{"compound": "B₂C₃N₆", "space_group": "R3̄c, No. 167", "method": "a calculation of effective masses (r2SCAN on HSE06's structure, without spin-orbit coupling)", "magnitude of the exchange splitting of the conduction band edge [eV]": 0.00, "splitting between the lowest and next conduction bands at the conduction band minimum [eV]": 0.33, "smallest energy separation to the next band among states near the valence band maximum [eV]": 0.00, "hole effective mass in the lightest direction [mₑ]": 1.26, "energy separation between the VBM and the opposite-spin valence band edge [eV]": 0.00, "vertical energy spacing from the valence band edge to the next band below [eV]": 0.02}
{"compound": "YCu₂ScO₄", "space_group": "R3̄m, No. 166", "method": "DFT-r2SCAN", "magnitude of the exchange splitting of the conduction band edge [eV]": 0.00, "splitting between the lowest and next conduction bands at the conduction band minimum [eV]": 1.10, "smallest energy separation to the next band among states near the valence band maximum [eV]": 0.00, "hole effective mass in the lightest direction [mₑ]": 2.13, "hole effective mass in the heaviest direction [mₑ]": 10.17, "energy separation between the VBM and the opposite-spin valence band edge [eV]": 0.00}